{"formula": "titanium iridium ruthenium silicide TiIrRu2Si4", "sg": "No. 6", "xc": "SevenNet-l3i5 (machine-learned potential)", "lowest optical phonon at the zone centre (negative if imaginary) [cm⁻¹]": 102.0}
{"formula": "HfNiGe", "sg": "F-43m", "case": "-1% biaxial strain in the (001) plane", "xc": "PBEsol", "lowest optical phonon at the zone centre (negative if imaginary) [cm⁻¹]": 195.6}
{"formula": "tin silicide SnSi9", "sg": "No. 82", "xc": "r2SCAN", "lowest optical phonon at the zone centre (negative if imaginary) [cm⁻¹]": 131.3}
{"formula": "indium gallium aluminum phosphide InGaAlP3", "sg": "No. 44", "xc": "GFN1-xTB (tight binding)", "lowest optical phonon at the zone centre (negative if imaginary) [cm⁻¹]": 66.54}
{"formula": "lanthanum iron germanide LaFeGe", "sg": "No. 189", "xc": "SevenNet-0 (machine-learned potential)", "lowest optical phonon at the zone centre (negative if imaginary) [cm⁻¹]": 53.66}
{"formula": "Fe6PtGa intermetallic", "sg": "No. 123", "xc": "PET-OMat-S (machine-learned potential)", "lowest optical phonon at the zone centre (negative if imaginary) [cm⁻¹]": 105.6}
{"formula": "cesium gold oxide CsAu3O2", "sg": "No. 164", "case": "biaxial ε∥ = -2.25%, (10-10) plane", "xc": "PBE", "lowest optical phonon at the zone centre (negative if imaginary) [cm⁻¹]": 23.89, "mean electronic relative permittivity": 4.294, "long-wavelength refractive index (mean over directions)": 2.072}
{"formula": "GaCuSSe", "sg": "No. 9", "case": "biaxial ε∥ = +1.5%, (001) plane", "xc": "PBE", "lowest optical phonon at the zone centre (negative if imaginary) [cm⁻¹]": 69.15}